ZrCl₄ (P2/c), ε_biax = +2.4% in the (010) plane, all other strains zero; PBE+D3(BJ); energy difference ΔE with respect to the unstrained lattice 2.017 meV per atom; mean biaxial stress (tension positive) 0.625 GPa
HfTi6N7 (I4/mmm), -1% biaxial strain in the (001) plane; GFN1-xTB (tight binding); energy difference ΔE with respect to the unstrained lattice 2.232 meV per atom; mean biaxial stress (tension positive) -4.611 GPa
In2GaAlN4 (P3m1), -1.2% uniaxial strain along [0001]; GFN1-xTB (tight binding); energy difference ΔE with respect to the unstrained lattice 0.884 meV per atom; σ (uniaxial, tension positive) -1.572 GPa
Sn₂CSi₅ (Cmm2), under uniaxial strain of -0.75% in the [010] direction; DFT (PBEsol); energy difference ΔE with respect to the unstrained lattice 0.460 meV per atom; σ (uniaxial, tension positive) -0.911 GPa
2H-AlP, ε_biax = +2% in the (0001) plane, all other strains zero; MACE-MPA-0 (machine-learned potential); energy difference ΔE with respect to the unstrained lattice 10.99 meV per atom; mean biaxial stress (tension positive) 4.068 GPa
cubic Sn₂K₂O₃, +0.8% equibiaxial strain in (111); PET-MAD-S 1.6 (machine-learned potential); energy difference ΔE with respect to the unstrained lattice 0.502 meV per atom; mean biaxial stress (tension positive) 0.466 GPa
orthorhombic InS (Pnnm), +3% shear strain between [100] and [001]; DFT-LDA; energy difference ΔE with respect to the unstrained lattice 0.814 meV per atom; shear stress 0.401 GPa
ReMoS₂Te₂ (Imm2), +2% equibiaxial strain in (010); PET-MAD-S 1.6 (machine-learned potential); energy difference ΔE with respect to the unstrained lattice 5.781 meV per atom; mean biaxial stress (tension positive) 2.040 GPa
In₂Mg₅ (C2/m), +1% equibiaxial strain in (100); DFT (PBEsol) (remark: doubtful); energy difference ΔE with respect to the unstrained lattice 0.957 meV per atom
ZnCdTe2 (P3m1), -0.75% uniaxial strain along [11-20]; bond-order (force field); energy difference ΔE with respect to the unstrained lattice 0.002 meV per atom; σ (uniaxial, tension positive) -0.185 GPa
Re₃B (Cmcm), -1.5% equibiaxial strain in (001); CHGNet 0.3.0 (machine-learned potential); energy difference ΔE with respect to the unstrained lattice 3.293 meV per atom; mean biaxial stress (tension positive) -2.883 GPa
Ba2ZrTiO6 (P4/mmm), +3% uniaxial strain along [001]; rigid-ion Morse (force field); energy difference ΔE with respect to the unstrained lattice 8.663 meV per atom; σ (uniaxial, tension positive) 6.404 GPa
WRuO4 (P-421m), +3% biaxial strain in the (001) plane, other dimensions held; PET-OMat-S (machine-learned potential); energy difference ΔE with respect to the unstrained lattice 32.39 meV per atom; mean biaxial stress (tension positive) 13.98 GPa
SiGe (P3m1), +3% biaxial strain in the (0001) plane; GFN1-xTB (tight binding); energy difference ΔE with respect to the unstrained lattice 19.38 meV per atom; mean biaxial stress (tension positive) 4.197 GPa
sulvanite-type TaCu₃Se₄, under uniaxial strain of -0.5% in the [111] direction; PET-OMat-S (machine-learned potential); energy difference ΔE with respect to the unstrained lattice 0.070 meV per atom; σ (uniaxial, tension positive) -0.192 GPa
GeSc₂Se₂Te₂ (I4̄m2), -1.6% equibiaxial strain in (001); DFT-LDA; energy difference ΔE with respect to the unstrained lattice 7.237 meV per atom; mean biaxial stress (tension positive) -3.008 GPa
LiKHI (P4mm), ε_biax = +3% in the (100) plane, all other strains zero; PET-MAD-S 1.6 (machine-learned potential); energy difference ΔE with respect to the unstrained lattice 6.016 meV per atom; mean biaxial stress (tension positive) 1.076 GPa
Ni₅Fe₂ (R3̄m), ε_biax = +1.5% in the (112̄0) plane, all other strains zero; MACE-MPA-0 (machine-learned potential); energy difference ΔE with respect to the unstrained lattice 7.054 meV per atom; mean biaxial stress (tension positive) 6.440 GPa
LiH (Fm3̄m), under uniaxial strain of -3% in the [110] direction; MACE-MPA-0 (machine-learned potential); energy difference ΔE with respect to the unstrained lattice 2.435 meV per atom; σ (uniaxial, tension positive) -3.414 GPa
La₃BePS₄ (P4̄3m), +2.4% equibiaxial strain in (111); DFT (PBEsol); energy difference ΔE with respect to the unstrained lattice 10.32 meV per atom; mean biaxial stress (tension positive) 2.760 GPa
CaCu5-type LaCo5 (P6/mmm), +1.5% biaxial strain in the (0001) plane, other dimensions held; MACE-MPA-0 (machine-learned potential); energy difference ΔE with respect to the unstrained lattice 4.846 meV per atom; mean biaxial stress (tension positive) 3.445 GPa
Pb₂SbVO₆ (Amm2), +2.25% equibiaxial strain in (100); PET-MAD-S 1.6 (machine-learned potential); energy difference ΔE with respect to the unstrained lattice 3.599 meV per atom; mean biaxial stress (tension positive) 1.428 GPa
ordered Hf₀.₅Ti₀.₅GeSi (C2), ε_biax = +2.4% in the (001) plane, all other strains zero; MACE-MPA-0 (machine-learned potential); energy difference ΔE with respect to the unstrained lattice 15.85 meV per atom; mean biaxial stress (tension positive) 6.091 GPa
In2AsP (P-4m2), +2.4% biaxial strain in the (001) plane; DFT (PBEsol); energy difference ΔE with respect to the unstrained lattice 7.070 meV per atom; mean biaxial stress (tension positive) 1.745 GPa